Compound & Symmetry & System & Functional & Result \\
\hline
TiAu4Zn3 & P4/mmm & - & DFT (PBEsol) & cell parameter a 4.475 Å; c 6.262 Å; ρ$_{calc}$ 13.67 g/cm³; average nearest-neighbor distance 2.730 Å \\
Cs$_2$SI$_2$Br$_4$ & I4/mmm & - & DFT (PBEsol) & elastic stiffness c33 11.56 GPa; elastic stiffness c44 8.40 GPa; Poisson's ratio (Voigt–Reuss–Hill average) 0.315; v$_L$ (polycrystal) 2.035 km/s; v$_t$ (polycrystal) 1.058 km/s; Debye temperature from elastic constants 108.0 K \\
PbS$_2$O$_8$ & C2/m & - & TASK & median optical transition energy 6.683 eV \\
Pb3SnMgTe5 & R3m & -3% uniaxial strain along [11-20] & vdW-DF2 & calculated min. direct gap 0.840 eV \\